First-principles data

Cs₃K₂TlF₆ (C2/m) | r²SCAN | distance to the next valence band 1.26 eV
Pb3Se2I2 (C2/m) | r²SCAN+rVV10 | distance to the next valence band 0.59 eV